Computed values

Rb2AgNbSe4 (Fddd) | r2SCAN+rVV10 | density 4.50 g/cm³ | energy above competing phases -25 meV/atom | cohesive energy 3.87 eV/atom
Cr5 Se4 Te4 (C2/m) | DFT-r2SCAN | density 5.93 g/cm³ | energy above competing phases 25 meV/atom | cohesive energy 3.43 eV/atom | states at Fermi level 0.35 per eV per atom
scandium indium telluride ScInTe3 (R3m) | DFT-r2SCAN | density 5.29 g/cm³ | energy above competing phases 11 meV/atom | cohesive energy 3.59 eV/atom
SrPd5Sn3 intermetallic (Cmcm) | DFT-r2SCAN | density 8.48 g/cm³ | energy above competing phases 40 meV/atom | cohesive energy 4.15 eV/atom | states at Fermi level 0.44 per eV per atom